DFT results

GeSiN2O (Cc, #9), (010) surface, 5.6 Å film; HSE06@PBE; calculated bandgap 3.4 eV
ScInAl2N4 (P3m1, #156); PBEsol; unit-cell edge length a 3.308 Å; c-axis length 10.63 Å; theoretical density 4.446 g/cm3; average nearest-neighbor distance 1.965 Å; shortest interatomic distance 1.870 Å
InGa3Se3S (P3m1), neutral S-on-Ga antisite (next to 1 Ga and 3 Se), 32-atom cell; PBE+D3(BJ); mean outward relaxation of the nearest neighbours around the defect 0.187 Å; largest displacement of a host atom 0.469 Å
Bi2TeI (R-3m, #166), Cl_Te, 25% Cl; r²SCAN+D3(BJ); unit-cell edge length a 4.441 Å; c-axis length 53.17 Å; average bond length at the dopant site (3 nearest neighbors) 2.829 Å; atomic volume change ΔΩ/Ω_0 -1.228 %
SnO (Pmn2_1, #31); PBE+D3(BJ); unit-cell edge length a 3.351 Å; unit cell dimension b 5.723 Å; c-axis length 3.867 Å; theoretical density 6.032 g/cm3; average nearest-neighbor distance 2.153 Å; average interlayer spacing 5.723 Å; vs expt.: SnO (tP4, P4/nmm): density 6.45 g/cm³
MoReS4 (Pmmn, #59); rev-vdW-DF2; cell volume per atom 18 Å^3/atom
ordered GaAs0.8Sb0.2 (Cm, #8); PBEsol; unit-cell edge length a 13.53 Å; unit cell dimension b 4.091 Å; c-axis length 9.997 Å
Ti3CN2 (P2_1/m, #11), (100) surface, 5.2 Å film; PBE; surface energy γ 2.9 J m⁻²
Sc3AlN4 (C2/m), (010) surface, 7.7 Å film; PBEsol; surface energy γ 2.9 J m⁻²
PtNiGe2 (Pmc21), (010) surface, 12.1 Å film; PBEsol; surface energy γ 2.0 J m⁻²
Nb4N5 (I4/m); PBE; density of states N(E) averaged over approximately E_F ± 0.4 eV 0.241 states/eV per atom
TaNbSe8 (P422); PBEsol (remark: doubtful: it includes the strain energy of another functional's geometry); formation energy from the elements -0.6 eV atom⁻¹
KNaH2S2 (Pm, #6); mBJ; electron band mass 0.68 mₑ
SnS (Pnma), (010) surface, 8.0 Å film; HSE06@PBE; calculated bandgap 1.7 eV; vs expt.: bulk SnS (herzenbergite, Pnma): band gap 1.1 eV (indirect)
4H-SiC; PBE; unit-cell edge length a 3.094 Å; c-axis length 10.13 Å; theoretical density 3.172 g/cm3; average nearest-neighbor distance 1.894 Å; closest contact distance among atoms other than hydrogen 1.893 Å; vs expt.: a = 3.073, c = 10.05 Å (4H), density 3.21 g/cm³ (4-layer polytype, ceramic, sintered, mixed 4H/6H, powder with 0.6 wt% O)
B2 CoAl (Pm-3m), neutral Co vacancy, 32-atom cell; PBEsol; density of states N(E) averaged over approximately E_F ± 0.4 eV 0.445 states/eV per atom
ordered GaSe0.5S0.5 (P3m1, #156), S_Se^0 (site 1 of 2), 32-atom cell, from the pure elements; PBE+D3(BJ); ΔE_f -0.4 eV
ordered Ga0.75Al0.25As (Cm, #8), Ge_Al (site 1 of 2), 1 in 4; PBEsol; unit-cell edge length a 13.20 Å; unit cell dimension b 8.069 Å; c-axis length 9.598 Å; average bond length at the dopant site (4 nearest neighbors) 2.501 Å; atomic volume change ΔΩ/Ω_0 0.863 %
KRbHg7 (P3m1); MACE-MPA-0 (machine-learned potential); speed of sound (shear waves, polycrystal) 0.618 km s⁻¹; Debye temperature Θ_D from the average sound velocity 64.29 K
ZrB12 (Fm-3m, #225), (001) surface, 11.1 Å film; MACE-MPA-0 (machine-learned potential); surface energy γ 3.1 J m⁻²
Li2ScInO4 (I-4m2, #119); PBEsol; unit-cell edge length a 4.244 Å; c-axis length 9.300 Å
beta-RuP4 (P-1, #2), V_Ru^0 (site 1 of 2), 30-atom cell, P-rich; PW91 (remark: doubtful: it includes the strain energy of another functional's geometry); ΔE_f 1.9 eV
AlInGaAs3 (Cc, #9); PBEsol; theoretical density 4.922 g/cm3; average nearest-neighbor distance 2.483 Å; unit-cell edge length a 7.115 Å; unit cell dimension b 12.34 Å; c-axis length 7.115 Å; lattice angle β of the conventional cell 109.5 degrees
In3P2As (P3m1, #156), (11-20) surface, 6.3 Å film; PBEsol; calculated bandgap 0.5 eV
Ga2AlInP4 (Pm, #6); r2SCAN (remark: doubtful: it includes the strain energy of another functional's geometry); energy relative to the composition-weighted average of GaAlP2 and GaInP2 in their Pm forms 10.44 meV atom⁻¹
ZnSnO3 (C2/m, #12); rigid-ion Morse (force field); cell volume per atom 12 Å^3/atom
Sb8S6TeSe5 (Pm, #6); r2SCAN (remark: doubtful: it includes the strain energy of another functional's geometry); energy relative to the composition-weighted average of Sb4S3Se3 and Sb4S3Te3 in their P21/m forms 3.461 meV atom⁻¹
ordered MnSi0.5Ge0.5 (P2_1, #4), (001) surface, 13.8 Å film; PBEsol (remark: doubtful: it includes the strain energy of another functional's geometry); surface energy γ 2.2 J m⁻²
GeSb2SeTe3, V_Ge^0 in a sheet, 28-atom cell; PBEsol (remark: doubtful); calculated widest band gap in the vicinity of the Fermi level 0.409 eV
ZrGeSi4N8 (F-43m, #216); HSE03 (remark: doubtful: it includes the strain energy of another functional's geometry); energy relative to the composition-weighted average of GeSi2N4 and ZrSi2N4 in their Fd-3m forms 25.20 meV atom⁻¹
ordered Hf0.8Zr0.2N (Immm, #71), (010) surface, 9.0 Å film; optB88-vdW; electron work function 2.5 eV
ZrAsBr (P3m1, #156), freestanding sheet, 1 layer; PBE+D3(BJ) (remark: doubtful); ionization potential 6.0 eV